Within r²SCAN, InAgCs2Cl4F2 [I4/mmm] is found to have an electron band mass of 0.37 mₑ.
When InSe (R3m) is measured, the electron mass is 0.141 m_e (γ, in the basal plane, cyclotron resonance). γ-InSe [R3m] was studied in r2SCAN+D3(BJ), where its electron band mass equals 0.12 mₑ.
corundum-type Lu2S3 was studied in PBEsol (remark: doubtful), where its electron band mass equals 0.86 mₑ.
Within LDA, Cd2Al4S7O [R3m] is found to have an electron band mass of 0.21 mₑ.
Within PBE, Cd3ZnHgSeTe4 [C222] (remark: doubtful: it relaxed to a cell whose proportions differ from the given one's by over 8%) is found to have an electron band mass of 0.03 mₑ.
Within LDA, Al2RbCsAs2O7 [Imm2] is found to have an electron band mass of 1.15 mₑ.
Within GLLB-SC, a two-dimensional structure of Pt2Sn2Se5S3 (remark: doubtful: differences from other cells or methods may come from unequal k-meshes, smearings or other settings) is found to have an electron band mass of 0.51 mₑ.
ZnMgHg6S6Se2 [Cm] was studied in r²SCAN, where its electron band mass equals 0.05 mₑ.
Within LDA (VWN), a two-dimensional structure of 2H-WTe2 [P63/mmc] (4L) is found to have an electron band mass of 0.44 mₑ.
In3AlHg2Te8 [C2] was studied in PBEsol, where its electron band mass equals 0.08 mₑ.
Pt3NiTi4Si4 [P-43m] was studied in TASK, where its electron band mass equals 1.26 mₑ.
CaH4CdO4 [P2/m] was studied in PBE+D3(BJ), where its electron band mass equals 0.40 mₑ.